DFT results

Pt5Si3 (platinum silicide) (Pbam, #55), (010) surface plane / r²SCAN / work function Φ 5.14 eV
Co3Si (cobalt silicide) (Cmcm, #63), (010) surface plane / r²SCAN / work function Φ 4.66 eV
PdIrO4 (palladium iridium oxide) (P2/m, #10), (10-1) surface plane / r²SCAN / work function Φ 6.90 eV
NiSn4 (P3121), (01-12) surface, no spin / r²SCAN / work function Φ 4.27 eV